First-principles data

Crystal  Symmetry  Theory  Remark  Result
tetragonal ErMgSn  I4/mmm, tetragonal  r²SCAN  4f levels left out  calculated band gap 0.00 eV
orthorhombic Cs2CrBr2Cl2  Cmce, orthorhombic  r2SCAN+U+rVV10  -  magnetization 0.20 T
BaZnCoF6  C2/c  r2SCAN+U  -  m*_DOS (electrons) 30 m0; effective density of states at the conduction band edge at room temperature 4e+21 cm^-3; ΔE to next CB (same spin) 0.00 eV; E_CBM(opposite spin) − E_CBM 0.14 eV; density-of-states mass m_d* for holes 20 m0; hole effective density of states (Nv) at room temperature 2.2e+21 cm^-3
triclinic C17H15NO3  P-1, triclinic  r2SCAN+rVV10  -  mean atoms-in-molecules (AIM) charge on C 0.13 e; mean atoms-in-molecules (AIM) charge on H 0.11 e; mean atoms-in-molecules (AIM) charge on O -1.05 e; mean atoms-in-molecules (AIM) charge on N -0.71 e